First-principles data

LDA gives Si2 Te1 (Cmcm, No. 63) (P = 8 GPa) (remark: without LO-TO splitting) a highest zone-center phonon of 546 cm-1.
r2SCAN predicts that As1 Cu1 S2 (Pnma, No. 62) (remark: without LO-TO splitting) has a highest zone-center phonon of 384 cm-1.